Task: estimate the HSE06 result for La9In3N2 (space group P-3m1).
Answer: N(E) within ~0.4 eV of EF 0.596 states/eV per atom

Task: estimate the r²SCAN result for BaCuO2 (space group P4/mmm).
Answer: atomic volume 15.1 Å^3/atom

Q: What does HISS give for a sheet of C2N2H5Cl (space group Cmc21) (3 layers) (remark: doubtful)?
A: The EA is 3.29 eV.

Q: What does r²SCAN give for Ni3PdTi4 (space group Cm, monoclinic)?
A: The N(E) within ~0.4 eV of EF is 0.964 states/eV per atom.

Q: What does TASK give for TaV4Mo5(101) surface (space group P4/mmm, tetragonal) (9.0 Å thick)?
A: The WF is 3.43 eV.

Q: What does BEEF-vdW give for ordered PtSe0.25S0.75 (space group Pm-3m, cubic) (remark: doubtful)?
A: The E_form is 0.04 eV per atom.

Task: estimate the r²SCAN result for Mg3TiRh4 (space group P4/mmm, tetragonal).
Answer: atomic volume 14.6 Å^3/atom

Task: estimate the HSE06 result for Ga substituting for In (next to 3 As, 2 In and 1 Sb) in In3AsSb2 (space group P1) (1 in 18).
Answer: N(E) within ~0.4 eV of EF 0.291 states/eV per atom

Task: estimate the HSE06 result for LaV6Sn6 (space group P6/mmm, hexagonal) (remark: doubtful: it includes the strain energy of another functional's geometry).
Answer: E_form -0.28 eV per atom

Q: What does PET-MAD-S 1.6 (machine-learned potential) give for AgZn2GaS4(100) surface (space group I-42m, tetragonal) (13.7 Å thick)?
A: The E_surf is 0.77 J m-2.

Task: estimate the r2SCAN+D3(BJ) result for Ti2Sn3S6Se4 (space group P3m1, trigonal).
Answer: lattice constant a 3.630 angstrom and cell parameter along the c axis 29.94 angstrom

Task: estimate the rMS-RPBEl result for a neutral Ba vacancy defect (12-fold site) in barium tetrafluorobromate (BaBr2F8) (space group I-4, tetragonal) (supercell of 44 atoms) (remark: doubtful).
Answer: cell spin magnetic moment 0.422 μB and max. atomic spin moment ms 0.042 μB